Simulation summary

Ba2CuO3 [C2/m, monoclinic] | an independent-particle absorption spectrum (r2SCAN+U) | photovoltaic efficiency limit for an absorber thickness of 100 nm: 16.9 %